Simulation summary

## BaSrMgRh [R3m]
r²SCAN+rVV10 results
plasma energy: 2.70 eV
Fermi velocity v$_{F}$ (rms): 3.95 ×10⁵ m/s
ρλ: 29.0 ×10⁻¹⁶ Ω m²
minimum plasma frequency: 2.69 eV
Drude plasma energy (maximum over directions): 2.73 eV
ρλ along the most favorable axis: 27.7 ×10⁻¹⁶ Ω m²

## Nd$_{2}$Ni$_{5}$B$_{4}$ [C2/m]
r²SCAN results
plasma energy: 3.04 eV
Fermi velocity v$_{F}$ (rms): 3.07 ×10⁵ m/s
ρλ: 17.8 ×10⁻¹⁶ Ω m²
minimum plasma frequency: 2.27 eV
Drude plasma energy (maximum over directions): 3.66 eV
ρλ along the most favorable axis: 13.3 ×10⁻¹⁶ Ω m²

## Hf$_{2}$TiNbO [P4/mmm]
r²SCAN results
plasma energy: 4.35 eV
Fermi velocity v$_{F}$ (rms): 4.03 ×10⁵ m/s
ρλ: 11.4 ×10⁻¹⁶ Ω m²
minimum plasma frequency: 4.32 eV
Drude plasma energy (maximum over directions): 4.37 eV
ρλ along the most favorable axis: 11.1 ×10⁻¹⁶ Ω m²

## TaCrGe [Pnma]
r²SCAN results
plasma energy: 1.56 eV
Fermi velocity v$_{F}$ (rms): 2.73 ×10⁵ m/s
ρλ: 56.5 ×10⁻¹⁶ Ω m²
minimum plasma frequency: 1.42 eV
Drude plasma energy (maximum over directions): 1.69 eV
ρλ along the most favorable axis: 49.2 ×10⁻¹⁶ Ω m²